Calculated properties

[r2SCAN+SOC] stannite CZGeSe (space group I4̄2m), aluminum substitutional on zinc, 1 in 4: substitution energy = 0.08 eV
[HSE] Sn₄Ge₄SSe₇ (space group Pm), bromine substitutional on selenium (site 5 of 5), 1 in 14 (remark: doubtful: it includes the strain energy of another functional's geometry): substitution energy = 0.92 eV
[r²SCAN] MgY₂Rh (space group P4/mmm), indium substitutional on magnesium, 1 in 8: substitution energy = -1.19 eV
[r2SCAN+D3(BJ)-ATM] Ba₂In₃Ga₄Sn (space group C222), lithium substitutional on gallium (site 2 of 3), 1 in 12 (remark: doubtful: it includes the strain energy of another functional's geometry): substitution energy = -0.17 eV